Calculated properties

When the (010) surface of CuZnGaSe3 [Cm] (4.0 Å film) is calculated with LDA, the ionization potential is 5.44 eV.

We ran rVV10 on ordered Sn0.2Ge0.8Te(010) surface [Cm] (4.2 Å thick film) and found that its ionization potential is 4.41 eV.

We ran HISS on CsSb2TlZn2(11-20) surface [P-3m1] (11.3 Å thick film) and found that its ionization potential is 3.95 eV.

When OSn(010) surface [P212121] (13.6 Å thick film) is calculated with HSE06, the ionization potential is 5.11 eV. Measurements on OSn (P4/nmm) find an ionisation energy of 4.65 eV (film, p-type, measured in air, photoelectron spectroscopy in air).

When AsGaInN(11-20) surface [R3m] (7.4 Å thick film) is calculated with r²SCAN, the ionization potential is 5.02 eV.

When a 2D form of SiTe3Y [P-31m] (2 ML) is calculated with HSE06+D3, the ionization potential is 6.15 eV.

When the (11-20) surface of beta-SrCN2 [R-3m] (7.9 Å film) is calculated with PBEsol, the ionization potential is 4.14 eV.

We ran PBEsol on O3SiZn(010) surface [Pnc2] (3.6 Å thick film) and found that its ionization potential is 6.22 eV.